Within DFT-PBEsol, CuPdLa2Sb4 (P-4m2) ((001) plane strained biaxially by +3%, remaining dimensions unchanged) is found to have a mean density of states in a window of roughly ±0.2 eV centred on E_F of 0.412 states/eV per atom, an E(ε) − E(0) of 21.08 meV per atom and a ⟨σ_∥⟩ (tension positive) of 4.378 GPa.

NbTaNa2P4 (C2/m) was studied in DFT-PBE, where its E_f equals -0.5 eV per atom.

Within PBE+U, hafnium germanate (Cmmm) (lattice fixed to that of TiGeO4) (remark: without LO-TO splitting) is found to have a maximum zone-center phonon frequency (no LO-TO splitting) of 889 cm^-1.

TiZrHfSiO8 (P2) (biaxial ε_∥ = +2%, (100) plane) was studied in GLLB-SC, where its calculated VBM–CBM gap equals 4.8 eV.